Calculated properties

When the reaction O-H* + BCl3 → O-BCl2* + HCl (first ligand exchange) on OH/H-terminated Si(100)-(2×1) (one of each per dimer, all OH on the same side of the dimer row) (simulation cell of area 1.18 nm²) is calculated with HSE06-D3(BJ)//r²SCAN+rVV10 with a CCSD(T) cluster correction (remark: not checked against measurements), the adsorption energy E_ads of the reactant (negative = exothermic) is -1.10 eV, the overall reaction energy ΔE (isolated reactants → isolated products) is -0.79 eV, the ΔE (separated reactants → adsorbed products, before desorption) is -1.01 eV and the desorption energy of the gaseous byproduct is 0.22 eV.